According to VASP (PBE), a dilute solid solution of lead in silver held at 295 °C and −1.2 GPa (remark: positive pressure is hydrostatic tension) has a solute-induced relaxation volume of 10.4 Å³, an effective attempt frequency of 1.41 THz, a solute tracer diffusion activation energy of 1.30 eV and a solute diffusion coefficient as log₁₀ D (D in cm²/s) of -13.59.
According to VASP (PBE), Nb in Cu at 465 °C and +1.5 GPa (remark: positive pressure is hydrostatic tension) has a solute-induced relaxation volume of 9.27 Å³, an effective attempt frequency of 5.13 THz, a solute tracer diffusion activation energy of 1.63 eV and a solute diffusion coefficient as log₁₀ D (D in cm²/s) of -13.01.